Computed values

transition-state theory on optB88-vdW//r2SCAN+rVV10 (no better than guessing on published processes) gives the initial uptake of tricarbonyl(2,3-dimethylbutadiene)ruthenium after the inhibitor bis(dimethylamino)dimethylsilane (100 Pa; a layer with a one-molecule gap in each cell wherever it stays) on bare Ru(0001) surface versus an amorphous Si3N4 surface with 4.3 NH2 per nm² and 4.3 NH per nm² (precursor pressure at the surface 10 Pa) (remark: r2SCAN+rVV10 missed its lab check on sticking probabilities; first steps on ideal surfaces, not a film's selectivity; one patch of a glass that a learned potential made; the slab has a lower form; this approach missed its lab check on selectivity; uptake on Ru(0001) may be too high) a log10 of the uptake rate ratio of Ru(0001) to Si3N4 at 150 °C of 14.2, a log10 of the uptake rate ratio of Ru(0001) to Si3N4 at 250 °C of 12.3 and a log10 of the uptake rate ratio of Ru(0001) to Si3N4 at 350 °C of 11.0.